Calculated properties

Within r2SCAN ΔSCF on r2SCAN+rVV10 geometries, a Si atom (in Cl3Si; bonded to 3 Cl, and to O of the surface) of the adsorbed product of the step SiCl4 → SiCl3* + Cl* on clean m-HfO2(-111) (adsorbed at a surface density of 0.76 × 10¹⁴ per cm²) (remark: not checked against measurements; the product may have lower forms) is found to have a shift in Si 2p3/2 core ionisation energy relative to silicon attached to 4 Cl in SiCl4 gas of -1.38 eV, an initial-state contribution to the Si 2p3/2 core-level shift relative to Si bonded to 4 Cl in gas-phase SiCl4 of -0.36 eV and a final-state contribution to the Si 2p3/2 core-level shift relative to Si bonded to 4 Cl in gas-phase SiCl4 of -1.02 eV.